Task: estimate the r2SCAN result for beryllium gallium oxide (Be2Ga2O5) in C2221.
Answer: E_f -2.3 eV per atom

Task: estimate the r2SCAN result for the Y-Rh-Bi compound YRhBi in P-62m.
Answer: E_f -0.8 eV per atom

Task: estimate the r2SCAN result for Ti2C (dititanium carbide) in P-3m1.
Answer: E_f -0.7 eV per atom

Q: What does PBE give for KMnF4 in R-3?
A: The E_f is -2.6 eV per atom.

Q: What does r2SCAN+rVV10 give for CsLiHg2S3 in Pmm2?
A: The E_f is -0.8 eV per atom.

Q: What does r2SCAN give for TiSBr in P21/m?
A: The E_f is -1.5 eV per atom.

Q: What does r2SCAN give for GeNb2O7 in P2/c?
A: The E_f is -2.5 eV per atom.

Task: estimate the r2SCAN result for the Ba-Mg-Cd-Zn compound Ba3Mg2Cd4Zn6 in I4/mmm.
Answer: E_f -0.2 eV per atom

Task: estimate the r2SCAN result for lanthanum nickel germanide (LaNi2Ge2) in P4/nmm.
Answer: E_f -0.7 eV per atom

Task: estimate the PBE result for nickel aluminum germanide (Ni2AlGe) in Fm-3m.
Answer: E_f -0.4 eV per atom

Task: estimate the r2SCAN result for barium indium oxide (BaIn2O4) in P21/m.
Answer: E_f -2.2 eV per atom

Q: What does r2SCAN give for rubidium sodium chromium nitride (RbNaCrN2) in P-1?
A: The E_f is -0.4 eV per atom.